formula & symmetry & system & method & calculated bandgap [eV] \\
\hline
B$_3$AsSb$_2$ & Cm & - & AM05 & 0.00 \\
Ni2In-type InCu$_2$ & - & - & HSE06 & 0.00 \\
HT-CuCN & R3m & in the AgCN lattice & DD-PBE0 & 4.98 \\
TiSc$_2$CaP$_4$ & P2/m & - & HSE06 & 0.00 \\
FeRuZrGe & F$\bar{4}$3m & - & PBE0 & 2.03 \\
Ag$_4$C$_4$N$_4$Te$_3$S & Pm & +1.5% equibiaxial strain in (001) & LDA & 1.64 \\
Y$_5$CsS$_8$ & C2/m & -2.4% equibiaxial strain in (001) & HSE06 & 2.98 \\
D019 Co$_3$W & - & -2.4% equibiaxial strain in (0001) & r2SCAN & 0.00 \\
NbW3S4Se4 & Imm2 & +3% uniaxial strain along [001] & rVV10 & 0.00 \\
CoRu$_3$Hf$_4$ & Pmmm & +0.5% equibiaxial strain in (001) & PBEsol & 0.00 \\
TiKCs$_2$F$_6$ & Fm$\bar{3}$m & -2.25% biaxial strain in (111), no Poisson relaxation & PBEsol+DMFT & 1.01 \\
Hf4N & Cmce & at 7.5 GPa & r2SCAN & 0.00 \\